Simulation summary

According to r2SCAN+rVV10, averaged at 300 K, Al2 Ge2 Te5 (P-3m1) has an average hole effective mass of 0.69 m₀.
At the r2SCAN+rVV10, averaged at 300 K level, beta-TeI (C2/m) shows an average hole effective mass of 1.23 m₀.
According to r2SCAN+rVV10, averaged at 300 K, AcCrS3 (actinium chromium sulfide) (R-3c) has an average hole effective mass of 0.39 m₀.
According to r2SCAN+rVV10, averaged at 300 K, Cd2AsI (I-42d) has an average hole effective mass of 0.70 m₀.